Calculations on the gas-phase reaction Al(CH3CH(CH3)O)(CH3)2 + cyclo[OSiH2OSiH2OSiH2] → Al(OSiH2OSiH2OSiH2CH3)(CH3CH(CH3)O)(CH3) (second reactant: a molecular model of a siloxane ring of three Si; surface modeled: silica) with ωB97X-D3(BJ) (remark: the new group bends back onto the metal, which a surface may not allow) yield a Hirshfeld charge on the Al in the product of 0.53 e and a Hirshfeld charge on the Si at the reaction site in the product of 0.42 e.
Calculations on the gas-phase reaction Al(CH3CH(CH3)O)(CH3)2 + cyclo[NHSiH2NHSiH2] → Al(NHSiH2NHSiH2OCH(CH3)2)(CH3)2 (second reactant: a molecular model of a silazane ring of two Si; surface modeled: silicon nitride) with ωB97X-D3(BJ) (remark: the new group bends back onto the metal, which a surface may not allow; the bond is only partly broken in the product) yield a Hirshfeld charge on the Al in the product of 0.47 e and a Hirshfeld charge on the Si at the reaction site in the product of 0.43 e.
Calculations on the gas-phase insertion AlF3 + SiF2 → Al(SiF3)F2 with ωB97X-D3(BJ) yield a Hirshfeld charge on the Al in the product of 0.67 e and a Hirshfeld charge on the Si in the product of 0.46 e.
Calculations on the gas-phase reaction Al(CH3CH(CH3)O)(CH3)2 + cyclo[NHSiH2NHSiH2] → Al(NHSiH2NHSiH2CH3)(CH3CH(CH3)O)(CH3) (second reactant: a molecular model of a silazane ring of two Si; surface modeled: silicon nitride) with ωB97X-D3(BJ) (remark: the new group bends back onto the metal, which a surface may not allow) yield a Hirshfeld charge on the Al in the product of 0.50 e and a Hirshfeld charge on the Si at the reaction site in the product of 0.40 e.